Relaxed structures from a DFT study of these cases:
- an O vacancy with added H near the interface of Al2SiO5 on GaN(0001)
- an O vacancy near the interface of Al2SiO5 on GaN(0001)

They can include metastable forms and reference structures, such as a clean host or a free molecule. Learned potentials proposed many of the starting structures, and made any amorphous part.

A periodic cell (Al30Ga75H5N75O75Si15, charge +3), relaxed in HSE06:
275
Lattice="11.4785 0 0 -0.4415 11.47 0 0.5053 -0.5656 23.5528" pbc="T T T"
N 3.583 0.928 0.05
N 4.973 6.298 0.022
N 0.469 1.666 0.077
N 2.703 3.964 0.098
N 8.069 5.553 0.094
N 10.277 7.845 0.071
N 7.239 8.611 0.076
N 0.988 10.138 0.055
N 9.375 10.875 0.093
Ga 8.453 0.724 0.51
Ga 5.379 1.5 0.502
Ga 7.568 3.736 0.572
Ga 4.512 4.513 0.596
Ga 1.424 5.297 0.64
Ga 9.869 6.01 0.635
Ga 3.629 7.54 0.587
Ga 5.849 9.838 0.592
Ga 2.803 10.567 0.624
Ga 2.243 2.196 0.708
Ga 10.687 2.999 0.672
Ga 6.708 6.833 0.67
Ga 0.584 8.329 0.661
Ga 8.943 9.086 0.745
Ga -0.337 11.382 0.734
N 8.465 0.684 2.497
N 5.396 1.443 2.49
N 7.595 3.734 2.541
N 2.29 2.189 2.634
N 10.684 2.972 2.617
N 4.513 4.491 2.568
N 1.426 5.29 2.593
N 9.822 6.033 2.592
N 6.725 6.804 2.618
N 3.614 7.556 2.564
N 0.56 8.326 2.598
N 5.845 9.877 2.553
N 2.753 10.615 2.58
N 8.946 9.097 2.661
N -0.351 11.374 2.652
Ga 6.711 0.184 3.183
Ga 3.643 0.923 3.209
Ga 8.906 2.458 3.193
Ga 5.831 3.219 3.181
Ga 2.749 3.992 3.202
Ga 11.143 4.76 3.223
Ga 8.047 5.515 3.204
Ga 4.944 6.279 3.188
Ga 1.877 7.056 3.246
Ga 10.274 7.812 3.241
Ga 7.156 8.593 3.224
Ga 4.077 9.338 3.195
Ga 0.997 10.109 3.247
Ga 9.346 10.896 3.239
Ga 0.526 1.693 3.263
N 6.715 0.169 5.155
N 3.632 0.921 5.176
N 0.534 1.682 5.216
N 8.917 2.445 5.168
N 5.833 3.213 5.157
N 2.742 3.978 5.168
N 11.143 4.744 5.177
N 8.049 5.505 5.176
N 4.944 6.275 5.152
N 1.865 7.051 5.196
N 10.267 7.819 5.193
N 7.154 8.584 5.182
N 4.068 9.34 5.163
N 0.982 10.111 5.2
N 9.357 10.882 5.194
Ga 11.568 -0.103 5.837
Ga 8.471 0.667 5.814
Ga 5.39 1.433 5.795
Ga 2.307 2.198 5.81
Ga 10.686 2.964 5.791
Ga 7.595 3.717 5.781
Ga 4.505 4.496 5.773
Ga 1.431 5.259 5.796
Ga 9.826 6.028 5.775
Ga 6.704 6.788 5.763
Ga 3.639 7.556 5.796
Ga 0.554 8.333 5.83
Ga 8.925 9.088 5.798
Ga 5.823 9.855 5.8
Ga 2.749 10.607 5.821
N 4.498 4.489 7.746
N 9.843 6.029 7.734
N 6.703 6.774 7.73
N 11.553 -0.113 7.818
N 8.473 0.651 7.793
N 5.38 1.427 7.768
N 2.296 2.189 7.791
N 10.689 2.958 7.763
N 7.597 3.705 7.787
N 1.431 5.255 7.755
N 3.644 7.543 7.752
N 0.567 8.345 7.793
N 8.927 9.075 7.763
N 5.816 9.845 7.769
N 2.738 10.599 7.795
Ga 5.79 3.213 8.345
Ga 8.068 5.535 8.261
Ga 7.152 8.56 8.345
Ga 6.695 0.149 8.396
Ga 3.619 0.903 8.407
Ga 0.522 1.675 8.393
Ga 8.949 2.422 8.358
Ga 2.742 3.985 8.386
Ga 11.154 4.743 8.354
Ga 4.939 6.264 8.386
Ga 1.886 7.041 8.378
Ga 10.279 7.82 8.362
Ga 4.053 9.309 8.425
Ga 9.343 10.837 8.439
Ga 0.984 10.123 8.471
N 8.105 5.516 10.234
N 11.165 4.736 10.328
N 1.898 7.034 10.316
N 10.313 7.81 10.318
N 7.145 8.517 10.293
N 6.67 0.15 10.372
N 3.611 0.911 10.38
N 0.486 1.675 10.373
N 8.938 2.444 10.405
N 5.808 3.231 10.369
N 2.741 3.985 10.37
N 4.956 6.234 10.37
N 4.041 9.28 10.385
N 9.286 10.826 10.443
N 0.968 10.162 10.509
Ga 7.596 3.746 10.568
Ga 9.861 6.038 10.832
Ga 6.731 6.736 10.822
Ga 2.267 2.191 10.889
Ga 1.443 5.289 10.945
Ga 0.601 8.309 10.936
Ga 5.817 9.787 10.924
Ga 11.469 -0.08 11.047
Ga 8.407 0.663 10.998
Ga 5.36 1.427 10.959
Ga 10.708 2.991 10.981
Ga 4.478 4.501 11.038
Ga 8.899 8.981 11.012
Ga 3.635 7.507 11.1
Ga 2.802 10.59 11.111
H 8.886 8.538 12.498
O 6.964 6.001 12.618
O 9.834 5.79 12.732
O 5.934 9.629 12.716
O 5.311 1.675 12.841
O 2.176 2.162 12.765
O 1.042 8.167 12.754
O 11.016 0.412 12.904
O 8.168 0.9 12.887
O 11.042 3.182 12.898
O 4.253 4.189 12.938
O 1.213 5.443 12.856
O 3.59 7.025 12.863
O 3.348 10.601 12.881
H 6.177 6.046 13.2
Al 0.561 1.802 13.525
Al 11.172 4.851 13.462
Al 3.782 2.322 13.624
Al 8.378 5.903 13.698
Al 6.704 1.264 13.841
Al 2.16 6.682 13.752
Al 9.486 0.185 13.901
O 8.089 10.07 14.077
Si 0.605 8.836 14.158
Si 6.434 9.844 14.175
O 10.531 8.942 14.362
O 1.363 10.228 14.402
Si 2.863 10.89 14.37
Si 4.313 4.838 14.459
O 3.372 0.991 14.702
O 8.658 4.619 14.825
O 5.595 5.757 14.806
O 8.085 7.243 14.793
O 6.372 -0.203 14.882
Al 8.951 8.793 14.945
O 7.028 2.473 14.985
O 4.107 3.328 15.146
O 2.983 5.568 15.096
O 1.148 7.548 15.071
O 0.679 1.688 15.198
O 11.155 5.26 15.235
O 5.987 8.72 15.221
O 9.574 0.763 15.48
Al 6.447 7.097 15.586
O 3.58 10.356 15.805
Si 9.726 4.76 15.981
Al 0.129 6.749 16.423
Si 6.648 2.492 16.521
O 8.827 9.396 16.499
Al 5.605 -0.342 16.606
Al 1.06 0.811 16.574
O 5.298 1.529 16.746
Al 3.585 2.413 16.73
O 10.071 3.354 16.733
O 0.779 10.561 16.836
O 1.781 3.495 16.876
Al 2.774 5.031 16.942
O 9.654 6.117 16.91
Al 9.467 1.43 17.029
O 6.557 3.95 17.145
O 2.673 0.984 17.317
O 1.469 6.161 17.403
O 6.655 6.857 17.358
O 11.17 8.128 17.398
Al 2.663 10.651 17.387
O 7.727 1.651 17.469
Al 11.702 3.238 17.595
O 3.883 6.65 17.631
O 6.556 10.256 17.654
O 11.294 1.403 17.841
O 3.985 3.893 17.754
Si 0.391 9.428 17.95
Si 8.152 9.799 17.855
Al 8.501 6.743 18.227
O 2.025 9.059 18.175
O 4.228 10.831 18.171
O 9.317 -0.204 18.323
Si 5.318 6.947 18.409
Al 2.391 7.322 18.44
Al 5.558 4.091 18.574
O 8.302 8.436 18.753
O 11.273 4.149 18.992
O 5.119 8.366 19.097
O 8.81 5.317 19.234
Al 5.469 10.126 19.191
O 11.212 10.218 19.152
Al 10.756 0.197 19.268
O 9.166 2.556 19.307
Al 7.54 1.742 19.372
O 5.562 5.672 19.375
O 6.192 2.826 19.598
Si 9.768 4.081 19.59
O 7.059 0.088 19.967
O 2.079 6.94 20.038
O 10.689 0.933 20.909
O 5.328 10.009 21.057
O 10.157 3.793 21.208
O 1.727 -0.384 21.304
O 7.693 2.034 21.291
O 1.42 2.578 21.328
O 2.329 4.731 21.331
O 9.381 7.323 21.294
O 8.018 9.85 21.327
O 4.613 2.611 21.403
O 6.335 7.535 21.387
O 2.914 9.01 21.387
Si 6.233 2.949 21.51
O 6.636 4.504 21.467
O 0.277 6.024 21.474
Si 2.431 6.36 21.498
O 4.071 6.678 21.459
O 0.228 8.643 21.457
Si 6.729 10.784 21.481
Al 9.453 2.152 21.579
Al 0.472 4.24 21.63
Al 5.682 5.922 21.628
Al 4.597 8.457 21.627
Al 7.926 8.147 21.739
Al 0.843 0.997 21.776
Al 3.058 3.207 21.805
Si 1.51 9.586 21.836
Si 10.867 7.315 21.868
H 4.032 0.36 22.584
H 8.533 5.01 22.628
H 9.891 10.228 22.629
N 7.169 -0.34 23.248
N 6.323 2.697 23.407
N 2.328 6.527 23.372
N 9.463 1.939 23.453
N 11.683 4.171 23.54
N 4.622 8.746 23.541

A periodic cell (Al30Ga75H5N75O75Si15, charge +3), relaxed in HSE06:
275
Lattice="11.4785 0 0 -0.4415 11.47 0 0.5053 -0.5656 23.5528" pbc="T T T"
N 4.954 6.318 0.035
N 3.569 0.952 0.057
N 0.45 1.689 0.077
N 2.682 3.986 0.095
N 8.046 5.579 0.113
N 10.275 7.864 0.08
N 7.236 8.63 0.105
N 0.986 10.163 0.059
N 9.368 10.893 0.104
Ga 8.445 0.747 0.507
Ga 5.367 1.518 0.503
Ga 10.665 3.034 0.646
Ga 7.55 3.754 0.563
Ga 4.484 4.537 0.605
Ga 1.41 5.334 0.619
Ga 9.856 6.028 0.634
Ga 3.605 7.565 0.571
Ga 5.841 9.861 0.593
Ga 2.795 10.593 0.627
Ga 2.224 2.221 0.706
Ga 6.686 6.856 0.682
Ga 0.589 8.346 0.657
Ga -0.345 11.405 0.734
Ga 8.941 9.106 0.76
N 8.449 0.708 2.498
N 5.378 1.464 2.494
N 7.576 3.756 2.54
N 2.27 2.212 2.636
N 10.663 2.998 2.603
N 4.491 4.515 2.58
N 1.406 5.313 2.589
N 9.805 6.055 2.596
N 6.704 6.827 2.633
N 3.596 7.58 2.566
N 0.546 8.351 2.601
N 5.829 9.901 2.562
N 2.735 10.639 2.586
N 8.933 9.12 2.678
N -0.367 11.398 2.657
Ga 6.696 0.212 3.183
Ga 3.625 0.948 3.208
Ga 8.889 2.482 3.187
Ga 5.813 3.241 3.177
Ga 2.724 4.016 3.2
Ga 11.125 4.78 3.219
Ga 8.029 5.536 3.201
Ga 4.923 6.303 3.19
Ga 1.858 7.076 3.241
Ga 10.262 7.831 3.24
Ga 7.14 8.615 3.228
Ga 4.058 9.361 3.19
Ga 0.979 10.132 3.247
Ga 9.329 10.925 3.241
Ga 0.503 1.721 3.257
N 6.696 0.201 5.158
N 3.61 0.946 5.179
N 0.507 1.708 5.217
N 8.895 2.469 5.164
N 5.812 3.235 5.154
N 2.717 4 5.174
N 11.117 4.764 5.183
N 8.027 5.53 5.179
N 4.924 6.296 5.168
N 1.841 7.07 5.2
N 10.25 7.838 5.198
N 7.133 8.607 5.199
N 4.043 9.364 5.164
N 0.958 10.134 5.207
N 9.333 10.914 5.201
Ga 11.545 -0.076 5.837
Ga 8.448 0.702 5.827
Ga 5.367 1.461 5.801
Ga 2.281 2.217 5.806
Ga 10.655 2.983 5.801
Ga 7.573 3.74 5.779
Ga 4.484 4.506 5.768
Ga 1.404 5.277 5.796
Ga 9.802 6.049 5.778
Ga 6.688 6.806 5.764
Ga 3.614 7.58 5.783
Ga 0.533 8.354 5.83
Ga 8.915 9.115 5.786
Ga 5.796 9.892 5.781
Ga 2.725 10.635 5.819
N 4.475 4.493 7.75
N 9.811 6.05 7.746
N 11.529 -0.09 7.823
N 8.441 0.692 7.817
N 5.351 1.46 7.776
N 2.266 2.202 7.789
N 10.647 2.973 7.778
N 7.572 3.735 7.766
N 1.401 5.271 7.766
N 6.683 6.797 7.765
N 3.612 7.566 7.752
N 0.542 8.362 7.805
N 8.922 9.104 7.754
N 5.78 9.89 7.751
N 2.712 10.625 7.801
Ga 8.052 5.524 8.284
Ga 4.895 6.268 8.328
Ga 7.135 8.629 8.272
Ga 6.66 0.189 8.408
Ga 3.595 0.932 8.418
Ga 0.492 1.7 8.399
Ga 8.894 2.477 8.418
Ga 5.798 3.236 8.379
Ga 2.713 3.988 8.377
Ga 11.115 4.754 8.358
Ga 1.856 7.056 8.368
Ga 10.254 7.835 8.372
Ga 4.028 9.338 8.405
Ga 9.316 10.873 8.436
Ga 0.958 10.147 8.468
N 7.119 8.608 10.219
N 11.11 4.745 10.329
N 8.059 5.565 10.286
N 1.888 7.036 10.331
N 10.303 7.82 10.344
N 6.621 0.182 10.395
N 3.58 0.925 10.399
N 0.461 1.69 10.377
N 8.872 2.51 10.447
N 5.8 3.246 10.363
N 2.708 3.989 10.363
N 4.93 6.236 10.376
N 4.016 9.285 10.377
N 9.25 10.848 10.441
Ga 6.695 6.829 10.523
N 0.943 10.172 10.513
Ga 2.237 2.199 10.932
Ga 7.539 3.823 10.909
Ga 1.39 5.274 10.903
Ga 9.826 6.055 10.889
Ga 0.591 8.327 10.933
Ga 5.783 9.828 10.921
Ga 11.437 -0.066 11.039
Ga 8.372 0.706 10.99
Ga 5.316 1.473 11.003
Ga 10.665 2.988 10.996
Ga 4.459 4.461 11.002
Ga 3.629 7.51 11.014
Ga 8.87 9.004 10.994
Ga 2.775 10.606 11.113
H 8.743 8.432 12.431
O 7.262 4.528 12.724
O 5.897 9.466 12.688
O 2.151 2.211 12.806
O 1.114 5.465 12.791
O 9.782 5.703 12.775
O 1.152 8.191 12.763
O 10.99 0.4 12.87
O 8.13 0.906 12.87
O 5.275 1.804 12.879
O 11.019 3.129 12.91
O 4.258 4.287 12.929
O 3.581 6.855 12.895
O 3.345 10.503 12.865
H 6.706 3.996 13.315
Al 0.551 1.752 13.55
Al 11.142 4.783 13.473
Al 8.317 5.566 13.749
Al 1.941 6.73 13.711
Al 6.669 1.282 13.831
Al 3.699 2.461 13.782
Al 9.468 0.171 13.862
Si 4.219 5.625 13.888
O 8.08 10.056 13.972
Si 0.574 8.891 14.14
O 10.495 9.041 14.115
Si 6.438 9.831 14.11
O 1.383 10.223 14.441
Si 2.898 10.859 14.36
O 8.05 7.128 14.546
O 5.611 5.975 14.576
O 3.463 0.942 14.657
Al 8.939 8.692 14.719
O 6.37 -0.217 14.788
O 2.923 5.671 14.896
O 7.027 2.5 14.961
O 8.709 4.521 15.041
O 0.987 7.554 15.041
O 0.659 1.481 15.189
O 11.239 5.126 15.235
O 6.057 8.77 15.24
O 9.481 0.762 15.433
O 3.634 3.31 15.359
Al 6.505 7.13 15.53
O 3.637 10.297 15.766
Si 9.865 4.688 16.084
O 8.825 9.165 16.338
Si 6.764 2.49 16.529
Al 2.709 4.563 16.519
Al 0.207 6.686 16.48
Al 5.253 11.01 16.544
Al 1.228 1.006 16.697
O 5.472 1.44 16.729
Al 3.846 2.265 16.8
O 10.111 3.331 16.932
O 9.841 6.098 16.941
O 0.868 10.653 16.942
Al 9.554 1.303 17.023
O 1.555 3.236 16.988
O 6.518 3.932 17.128
O 1.662 5.982 17.212
O 6.835 6.852 17.287
O 2.866 0.938 17.38
O 11.305 8.103 17.416
Al 2.752 10.59 17.372
O 7.861 1.716 17.515
O 4.123 6.905 17.495
O 6.683 10.264 17.551
Si 8.252 9.723 17.703
O 3.925 3.805 17.782
Al 11.625 3.19 17.915
O 11.31 1.364 17.972
Si 0.52 9.413 17.967
O 2.141 8.984 18.102
O 4.348 10.741 18.116
O 9.46 -0.306 18.165
Al 8.589 6.774 18.167
Al 2.549 7.185 18.264
Si 5.481 7.01 18.355
Al 5.501 4.111 18.548
O 8.448 8.454 18.703
O 5.466 8.389 19.138
O 8.81 5.376 19.233
Al 5.619 10.136 19.155
O 11.3 10.125 19.205
Al 10.805 0.076 19.285
O 11.273 4.186 19.271
O 5.604 5.701 19.304
Al 7.516 1.78 19.396
O 9.127 2.621 19.526
O 6.149 2.836 19.58
Si 9.705 4.164 19.744
O 7.162 0.063 19.918
O 2.149 6.88 19.884
O 10.667 0.903 20.898
O 5.33 10.063 21.049
O 1.745 -0.35 21.32
O 7.596 1.984 21.333
O 1.38 2.597 21.32
O 2.32 4.745 21.318
O 9.384 7.317 21.32
O 4.572 2.58 21.411
O 10.058 3.892 21.358
Si 2.405 6.388 21.405
O 4.06 6.704 21.437
O 2.889 8.983 21.371
O 8.022 9.848 21.352
Al 9.398 2.17 21.532
Si 6.178 2.943 21.528
O 6.577 4.5 21.46
O 0.348 6.104 21.456
O 6.331 7.543 21.452
O 0.209 8.691 21.478
Si 6.744 10.803 21.484
Al 0.453 4.279 21.582
Al 5.657 5.939 21.644
Al 4.602 8.489 21.617
Al 0.816 1.011 21.774
Al 3.027 3.219 21.798
Al 7.927 8.148 21.768
Si 1.51 9.612 21.837
Si 10.874 7.352 21.88
H 4.019 0.389 22.591
H 8.526 5.035 22.648
H 9.881 10.241 22.641
N 7.164 -0.324 23.257
N 9.439 1.956 23.43
N 6.29 2.722 23.427
N 2.325 6.553 23.356
N 11.675 4.207 23.523
N 4.613 8.776 23.539

A periodic cell (Al30Ga75H5N75O75Si15, charge +2, net moment 1 μB), relaxed in HSE06:
275
Lattice="11.4785 0 0 -0.4415 11.47 0 0.5053 -0.5656 23.5528" pbc="T T T"
N 3.581 0.926 0.044
N 0.468 1.667 0.079
N 2.7 3.964 0.096
N 8.071 5.553 0.09
N 10.274 7.849 0.072
N 7.23 8.607 0.068
N 0.984 10.139 0.054
N 9.373 10.872 0.089
Ga 8.451 0.723 0.499
Ga 5.381 1.495 0.492
Ga 7.568 3.735 0.559
Ga 4.514 4.512 0.578
Ga 1.42 5.297 0.639
Ga 9.869 6.01 0.626
Ga 6.691 6.823 0.638
Ga 3.633 7.529 0.552
Ga 5.844 9.837 0.578
Ga 2.804 10.56 0.609
Ga 2.243 2.197 0.703
Ga 10.684 3.004 0.664
Ga 0.579 8.332 0.663
Ga 8.933 9.083 0.737
Ga -0.34 11.383 0.729
N 8.467 0.685 2.487
N 5.396 1.442 2.482
N 7.596 3.736 2.529
N 5.846 9.877 2.547
N 2.29 2.19 2.63
N 10.687 2.977 2.61
N 4.512 4.492 2.558
N 1.425 5.29 2.595
N 9.824 6.035 2.587
N 6.722 6.804 2.599
N 3.615 7.553 2.55
N 0.559 8.328 2.601
N 2.752 10.613 2.571
N -0.35 11.375 2.649
N 8.945 9.095 2.656
Ga 6.714 0.186 3.171
Ga 3.644 0.921 3.196
Ga 8.907 2.462 3.178
Ga 5.832 3.223 3.165
Ga 2.752 3.994 3.197
Ga 11.141 4.763 3.223
Ga 8.046 5.519 3.19
Ga 4.945 6.279 3.175
Ga 1.881 7.057 3.239
Ga 10.274 7.811 3.24
Ga 7.155 8.587 3.213
Ga 4.076 9.334 3.179
Ga 0.997 10.11 3.241
Ga 9.346 10.896 3.23
Ga 0.525 1.696 3.257
N 6.722 0.177 5.142
N 8.921 2.454 5.143
N 5.835 3.221 5.135
N 4.949 6.277 5.147
N 3.632 0.922 5.162
N 0.532 1.687 5.211
N 2.744 3.983 5.168
N 11.142 4.752 5.18
N 8.051 5.513 5.16
N 1.869 7.054 5.195
N 10.273 7.819 5.195
N 7.159 8.581 5.178
N 4.071 9.34 5.153
N 0.984 10.111 5.197
N 9.362 10.885 5.183
Ga 11.571 -0.1 5.831
Ga 8.484 0.684 5.799
Ga 5.391 1.446 5.774
Ga 2.308 2.198 5.799
Ga 10.68 2.969 5.793
Ga 7.599 3.724 5.769
Ga 4.513 4.496 5.77
Ga 1.43 5.263 5.794
Ga 9.819 6.03 5.785
Ga 6.712 6.783 5.765
Ga 3.645 7.555 5.788
Ga 0.558 8.333 5.833
Ga 8.934 9.093 5.79
Ga 5.829 9.862 5.774
Ga 2.752 10.61 5.808
N 5.38 1.45 7.734
N 7.602 3.715 7.738
N 4.507 4.492 7.746
N 9.83 6.033 7.747
N 6.709 6.769 7.743
N 5.826 9.86 7.742
N 11.564 -0.113 7.81
N 8.497 0.68 7.765
N 2.297 2.186 7.777
N 10.682 2.968 7.758
N 1.433 5.265 7.759
N 3.652 7.544 7.755
N 0.576 8.342 7.807
N 8.944 9.084 7.755
N 2.743 10.601 7.785
Ga 6.716 0.189 8.332
Ga 8.062 5.499 8.314
Ga 7.166 8.572 8.304
Ga 3.634 0.909 8.389
Ga 0.513 1.684 8.378
Ga 8.926 2.463 8.404
Ga 5.834 3.227 8.366
Ga 2.745 3.979 8.364
Ga 11.147 4.747 8.356
Ga 4.944 6.258 8.377
Ga 1.897 7.043 8.384
Ga 10.281 7.819 8.377
Ga 4.067 9.321 8.39
Ga 9.346 10.857 8.431
Ga 0.991 10.128 8.474
N 6.7 0.209 10.271
N 0.486 1.68 10.347
N 5.814 3.232 10.335
N 2.725 3.973 10.343
N 11.159 4.75 10.326
N 8.082 5.516 10.278
N 10.333 7.812 10.339
N 7.152 8.552 10.251
N 3.625 0.895 10.366
N 8.932 2.476 10.395
N 4.957 6.226 10.422
N 1.939 7.031 10.354
N 4.072 9.286 10.362
N 9.296 10.84 10.429
N 0.986 10.158 10.522
Ga 6.756 6.777 10.736
Ga 5.853 9.867 10.807
Ga 5.385 1.442 10.916
Ga 2.266 2.17 10.858
Ga 1.432 5.268 10.928
Ga 9.838 6.038 10.863
Ga 11.477 -0.068 11.041
Ga 8.418 0.698 10.984
Ga 10.695 2.992 10.976
Ga 7.585 3.752 11.027
Ga 4.47 4.432 10.998
Ga 3.671 7.532 11.05
Ga 0.617 8.309 10.959
Ga 8.909 9.007 11.012
Ga 2.827 10.589 11.116
H 8.818 8.555 12.48
O 6.111 10.131 12.556
O 2.189 2.069 12.726
O 9.828 5.774 12.742
O 5.327 1.638 12.805
O 1.243 5.468 12.839
H 6.521 5.463 12.769
O 6.823 6.397 12.829
O 1.182 8.148 12.771
O 11.047 0.448 12.877
O 8.22 0.961 12.874
O 11.099 3.199 12.881
O 4.115 4.103 12.906
O 3.43 10.42 12.866
O 3.784 7.161 13.045
Al 0.588 1.807 13.517
Al 11.182 4.861 13.467
Al 3.777 2.204 13.583
Al 6.729 1.26 13.815
Al 8.451 6.05 13.841
Al 2.139 6.692 13.789
Al 9.533 0.24 13.884
Al 5.374 7.127 13.955
Si 6.537 9.928 14.042
Si 0.65 8.856 14.149
O 8.171 10.13 14.075
O 10.615 9.223 14.203
O 1.493 10.169 14.444
Si 2.987 10.78 14.36
Si 4.154 4.668 14.457
O 3.471 0.867 14.639
O 5.948 8.573 14.644
O 5.401 5.6 14.755
O 8.541 7.383 14.818
O 6.443 -0.226 14.914
O 8.628 4.656 14.872
O 6.98 2.473 14.975
Al 9.124 8.935 14.997
O 3.985 3.2 15.141
O 2.87 5.502 15.075
O 1.072 7.527 15.064
O 0.787 1.713 15.18
O 11.156 5.226 15.236
O 9.637 0.887 15.436
O 3.681 10.281 15.822
Si 9.72 4.767 16.007
Si 6.654 2.498 16.523
Al 11.544 6.723 16.472
O 8.985 9.7 16.49
Al 5.654 -0.334 16.627
Al 1.093 0.84 16.575
O 5.313 1.524 16.767
Al 3.609 2.413 16.794
O 10.075 3.361 16.776
O 0.813 10.588 16.817
Al 9.489 1.464 17.018
O 1.78 3.513 16.971
Al 2.772 5.053 17.023
O 9.742 6.077 16.997
O 6.564 3.935 17.174
O 2.713 0.974 17.307
O 11.159 8.186 17.326
O 1.459 6.196 17.427
Al 2.698 10.636 17.37
O 7.745 1.653 17.453
O 6.575 10.211 17.635
Al 11.695 3.26 17.657
O 3.882 6.6 17.678
O 6.722 6.744 17.718
O 11.322 1.417 17.845
O 4.011 3.888 17.761
Si 8.212 9.853 17.844
Si 0.392 9.454 17.916
Al 8.424 6.741 18.229
O 2.025 9.068 18.162
O 4.251 10.829 18.179
O 9.29 -0.117 18.387
Si 5.334 6.898 18.496
Al 2.418 7.343 18.461
Al 5.578 4.099 18.602
O 8.424 8.493 18.692
O 11.283 4.142 19.076
O 11.221 10.245 19.124
O 5.009 8.333 19.171
Al 5.473 10.076 19.186
Al 10.77 0.224 19.269
O 8.812 5.33 19.283
Al 7.561 1.712 19.359
O 9.168 2.565 19.354
O 5.371 5.602 19.543
O 6.222 2.816 19.613
Si 9.755 4.1 19.633
O 7.048 0.067 19.947
O 2.068 6.965 20.056
O 10.702 0.941 20.917
O 5.335 10.004 21.062
O 1.722 -0.376 21.306
O 7.689 1.978 21.306
O 1.427 2.58 21.326
O 10.141 3.8 21.252
O 2.321 4.738 21.33
O 9.379 7.329 21.302
O 8.017 9.846 21.329
O 4.62 2.643 21.397
O 6.338 7.509 21.357
O 2.915 9.037 21.388
Si 6.253 2.941 21.496
O 6.693 4.486 21.488
Al 5.663 5.883 21.513
O 0.276 6.031 21.482
Si 2.415 6.367 21.508
O 4.048 6.694 21.51
O 0.222 8.653 21.457
Si 6.731 10.787 21.47
Al 9.449 2.148 21.567
Al 0.466 4.241 21.614
Al 4.595 8.449 21.592
Al 7.915 8.139 21.73
Al 0.845 1.005 21.779
Al 3.06 3.22 21.801
Si 1.506 9.593 21.833
Si 10.863 7.322 21.867
H 4.029 0.357 22.578
H 8.533 5.003 22.624
H 9.89 10.223 22.626
N 7.169 -0.346 23.246
N 9.463 1.936 23.449
N 6.323 2.687 23.405
N 2.312 6.526 23.383
N 11.685 4.172 23.536
N 5.473 5.717 23.539
N 4.622 8.743 23.528
